According to PBE0, zinc-blende GaP has a theoretical bandgap of 3.0 eV. In the lab, it shows a band gap of 2.25 eV (p-type).
According to PBEsol, NdMn2Si2 in I4/mmm (+2% [001] uniaxial strain) has a theoretical bandgap of 0.0 eV.
According to GW (G0W0@PBEsol), 2H-CuInO2 in P63/mmc has a theoretical bandgap of 1.6 eV.
According to PBEsol, ordered PtGe0.125Si0.875 in Pm (+3% (100) biaxial strain) has a theoretical bandgap of 0.0 eV.